Computed values

With DFT (r2SCAN), we obtain for fluorite-type CoSi2 in Fm-3m (at 15 GPa) a density of electronic states g(E) within roughly 0.2 eV on either side of the Fermi level of 0.299 states/eV per atom, an average Fermi velocity of 8.240 10⁵ m/s and a melting temperature Tm of 2084 K. In the lab, CoSi2 (CaF2 type, Fm-3m) at ambient pressure shows a melting point of 1326 °C, or 1599 K.